{"formula": "OH-terminated amorphous SiO2 (4.1 OH nm⁻²)", "case": "reaction O-H* + InMe3 → O-InMe2* + CH4 (InMe3 = trimethylindium) at a full inhibitor layer of (dimethylamino)trimethylsilane (bound by SiMe3(NMe2) + H* → SiC3H9* + C2H7N; 2.8 per nm²), 1.45 nm² supercell, gas pressure 10 Pa", "xc": "transition-state theory on HSE06-D3(BJ)//r2SCAN+rVV10", "remark": "not checked against measurements; one patch of a glass that a learned potential made; the slab has a lower form; with estimated vibrations", "log10 of the site-normalized net reaction rate in s⁻¹ at 150 °C, with competing channels neglected": -12.5, "log10 of the site-normalized net reaction rate in s⁻¹ at 250 °C, with competing channels neglected": -10.7, "log10 of the site-normalized net reaction rate in s⁻¹ at 350 °C, with competing channels neglected": -9.4}